the aqueous [Zn(C₂H₆O₂)(H₂O)₄]²⁺ ion (octahedral, singlet, ligand bound by 2 alcohol OH, protonated at coordinated alcohol O ×2; ligand, in any protonation state: ethylene glycol) was studied in B3LYP-D4/C-PCM with 12 explicit outer waters, where its mean bond length from Zn to the ligand's alcohol OH equals 2.181 Å, its average Zn–OH₂ bond length equals 2.113 Å, its total number of HBs donated to the outer solvating waters equals 9 and its number of hydrogen bonds accepted from outer-sphere water molecules equals 3.